First-principles data

Compound & Method & 298 K reaction entropy at 1 bar [J/(mol K)] & Vibrational zero-point term in ΔrH [kJ/mol] \\
\hline
gas-phase Sb(N(CH3)2)3 + CH3 -> Sb(CH3NCH2)(N(CH3)2)2 + CH4 & ωB97X-D3(BJ) & 5.7 & 3.1 \\